Formula & Space group & Functional & Unscreened plasma frequency [eV] & r.m.s. Fermi speed [×10⁵ m/s] & Interconnect figure of merit ρλ [×10⁻¹⁶ Ω m²] & Plasma frequency along the direction where it is lowest [eV] & Plasma frequency along the direction where it is highest [eV] & ρλ product along the best axis [×10⁻¹⁶ Ω m²] \\
\hline
Mg2Ag5Au5 & #12 & DFT-r2SCAN & 6.85 & 11.1 & 12.1 & 6.64 & 6.96 & 11.8 \\